First-principles data

LAK gives C1 Co4 N1 [Fdd2] (remark: doubtful: it includes the strain energy of another functional's geometry) an energy of mixing from Co2N and Co2C in the Pnnm structure of -7.059 meV/atom.